DFT results

According to SevenNet-0 (machine-learned potential), the palladium nickel silicide PdNiSi$_2$ (Pmn2$_1$) (remark: doubtful: it relaxed to a cell whose proportions differ from the given one's by over 8%) has a compression modulus of 150 GPa.

According to PBE, In$_4$As$_3$P (P-42m) (biaxially strained by +1.6% in the (001) plane) (remark: doubtful: the k-points may have missed a band edge, or a crossing of bands) has a theoretical gap between the highest occupied and lowest unoccupied levels of 0.044 eV.

According to PBE, a (001) slab of C54 TiSi$_2$ (Fddd) (4.2 Å thick layer) (remark: doubtful: it includes the strain energy of another functional's geometry) has a surface energy γ of 1.82 J/m^2.

According to PBE, the (100) surface of In4AlP5 (Imm2) (4.1 Å film) has a surface energy γ of 0.50 J/m^2.